DFT results

substitutional tungsten (W_Ga) near the interface in an amorphous Al2O3-on-InGaZnO4 stack, both layers amorphous, depth in a-InGaZnO4 = 0.5 Å, relative to interface 1; HISS (remark: one site in one model; one charge is only metastable; the glass itself may hold the carrier; includes a wider rearrangement of the stack; the same calculation in HSE06 missed its lab check); transition level above valence band of amorphous InGaZnO4 (+3/+2) 4.31 eV
V_O plus 2 N replacing 2 neighboring O, near the a-SiO2/a-InGaZnO4 heterointerface, depth in a-InGaZnO4 = 1.3 Å, relative to interface 1; HISS (remark: one site in one model; the defect moves or rebonds away from this site; includes a wider rearrangement of the stack; an unsure charge correction; the same calculation in HSE06 missed its lab check); transition level above valence band of amorphous InGaZnO4 (+3/+2) 1.94 eV